Formula; Case; Method; Remark; ¹⁷O NMR quadrupolar coupling parameter C_Q [MHz]
amorphous InGaZnO₄ (a-InGaZnO₄); "O atom (bonded to 2 Ga and 1 Zn; 2.90 Å from the defect) at an O vacancy holding two H (charge 0; as two H on metals; the missing O was bonded to 1 Ga and 3 Zn; nearest metals Zn at 1.7 Å, Zn at 1.9 Å, Zn at 2.5 Å, Ga at 3.1 Å and In at 3.4 Å)"; HSE06 on r²SCAN geometries; "such values missed their lab check; a learned potential made the glass; the sign means little, as η is near 1"; 4.94